DFT results

La2Pd3Zn6 (space group P-62m, no. 189) was studied in DFT (r2SCAN), where its perceptual lightness L* equals 84, its CIELAB a* equals -1, its colour coordinate b* equals 6 and its C* (CIELAB color) equals 6. RhPdP (space group Pnma) was studied in DFT (r2SCAN), where its Rh 4d electron count per atom (filled states) equals 8.2, its E_F-referenced center of mass of the occupied Rh 4d partial DOS equals -3.32 eV, its Pd 4d electron count per atom (filled states) equals 9.2, its E_F-referenced center of mass of the occupied Pd 4d partial DOS equals -3.12 eV, its P 3p electron count per atom (filled states) equals 3.4 and its E_F-referenced center of mass of the occupied P 3p partial DOS equals -5.48 eV. Within r²SCAN+rVV10, ZrP2S8 (space group P-4n2) is found to have an atomic volume of 25.3 Å³ per atom. Ca2CdAs2 (space group Cmc21) was studied in r²SCAN+rVV10 shifted to the HSE06 gap, where its refractive index for 589 nm light polarised parallel to the a-axis equals 3.62, its RI at 589 nm (along b) equals 3.90 and its refractive index along the c axis at 589 nm equals 3.55. C6H18AsCl2NSi2 (space group P-1) was studied in r²SCAN+rVV10, where its first-neighbor distance r(H–C) equals 1.09 Å, its first-neighbor distance r(N–Si) equals 1.78 Å, its first-neighbor distance r(N–As) equals 1.80 Å and its first-neighbor distance r(As–Cl) equals 2.24 Å. La6MgSn2S14 (space group P3) was studied in DFT (r2SCAN), where its shear modulus of elasticity equals 28.8 GPa, its Young's modulus E equals 74.3 GPa, its Poisson's ratio (μ) equals 0.29, its calculated density equals 4.55 g cm⁻³, its B equals 58.9 GPa and its universal elastic anisotropy (A_U) equals 0.69. Within r²SCAN+rVV10, Ba6TeSe5 (space group C2/m) is found to have a mean Bader charge on barium atoms of 1.44 e, a mean Bader charge on tellurium atoms of -1.39 e and a mean Bader charge on selenium atoms of -1.44 e. Au6Ge3La2 (space group P-62m, no. 189) was studied in DFT (r2SCAN), where its small-sphere absorption in water over the 400–700 nm range equals 18 μm²/μm³ and its small-sphere absorption in water over the 700–1350 nm range equals 5.9 μm²/μm³.